IrPTe (space group P2_1/c), (001) face, 6.0 Å thick film by optPBE-vdW → workfunction 4.93 eV
CeSn (space group P6_3/mmc) by PBEsol → V/N 31.6 Å³ per atom
ordered LaAl0.75Ga0.25 (space group C2/m) by r²SCAN → density of states N(E) averaged over approximately E_F ± 0.4 eV 0.595 states/eV per atom, VRH shear modulus G 34.83 GPa, VRH-averaged elastic modulus E 86.26 GPa, excess enthalpy over a mechanical mixture of Cmcm LaAl and Cmcm LaGa 11.47 meV atom⁻¹, Poisson's ratio (Voigt–Reuss–Hill average) 0.238, longitudinal wave velocity of the polycrystalline aggregate 4.261 km s⁻¹
ordered InGaSn0.5Ge0.5Te3 (space group Amm2) by r2SCAN+SOC → density of states N(E) averaged over approximately E_F ± 0.4 eV 0.388 states/eV per atom, excess enthalpy over a mechanical mixture of I4mm InGeGaTe3 and I4mm InSnGaTe3 5.120 meV atom⁻¹